Simulation summary

When SnPbTe<sub>2</sub> in P4/mmm, no. 123 is calculated with PW91, the atomic volume is 34.2 Å³/atom.
When Al<sub>2</sub>Ti<sub>4</sub>CN in P-3m1, no. 164 (-1% uniaxial strain along [1-100]) is calculated with PBEsol, the atomic volume is 13.2 Å³/atom.